formula  symmetry  theory  result
Cs2TcOF5  I4mm  r²SCAN  distance between the nearest technetium and oxygen atoms 1.73 Å; distance between the nearest technetium and fluorine atoms 1.94 Å; distance between the nearest cesium and fluorine atoms 3.20 Å
tetragonal YW2Si2C  P4/mmm  r²SCAN  distance between the nearest tungsten and carbon atoms 2.10 Å; shortest Si–Si distance 2.33 Å; distance between the nearest yttrium and carbon atoms 2.66 Å
tetragonal strontium palladium platinum nitride (Sr2PdPtN)  P4/mmm  r²SCAN  distance between the nearest platinum and nitrogen atoms 1.90 Å; distance between the nearest strontium and nitrogen atoms 2.68 Å; distance between the nearest strontium and palladium atoms 3.29 Å
TiTeSe  C2/m  r2SCAN+rVV10  distance between the nearest titanium and selenium atoms 2.53 Å; distance between the nearest titanium and tellurium atoms 2.78 Å
tetragonal CsKBr2F2  I4mm  r2SCAN+rVV10  distance between the nearest bromine and fluorine atoms 2.28 Å; shortest Br–Br distance 2.38 Å; distance between the nearest potassium and fluorine atoms 2.51 Å; distance between the nearest cesium and fluorine atoms 2.90 Å
tetragonal intermetallic Y2CuIn8  P4/mmm  r²SCAN  distance between the nearest copper and indium atoms 2.76 Å; shortest In–In distance 2.96 Å; distance between the nearest yttrium and indium atoms 3.24 Å
monoclinic yttrium scandium chromium sulfide (Y2ScCrS6)  P2_1/c  r²SCAN  distance between the nearest chromium and sulfur atoms 2.41 Å; distance between the nearest scandium and sulfur atoms 2.54 Å; distance between the nearest yttrium and sulfur atoms 2.71 Å
hexagonal intermetallic Cs6K7  P6_3/mmc  r²SCAN  shortest K–K distance 4.63 Å; shortest Cs–Cs distance 4.95 Å; distance between the nearest cesium and potassium atoms 5.14 Å
orthorhombic intermetallic Cu6ZnAl5  Immm  r²SCAN  distance between the nearest copper and aluminum atoms 2.55 Å; distance between the nearest copper and zinc atoms 2.56 Å
monoclinic K3Yb(SO4)3  Cc  r²SCAN  distance between the nearest sulfur and oxygen atoms 1.46 Å; distance between the nearest ytterbium and oxygen atoms 2.16 Å; distance between the nearest potassium and oxygen atoms 2.71 Å
monoclinic intermetallic Ba4Pd2Ag5  P2/m  r²SCAN  shortest Pd–Pd distance 2.70 Å; distance between the nearest palladium and silver atoms 2.76 Å; shortest Ag–Ag distance 2.77 Å; distance between the nearest barium and palladium atoms 3.29 Å
half-Heusler TiPtSn  F-43m  r²SCAN  distance between the nearest platinum and tin atoms 2.68 Å; distance between the nearest titanium and platinum atoms 2.68 Å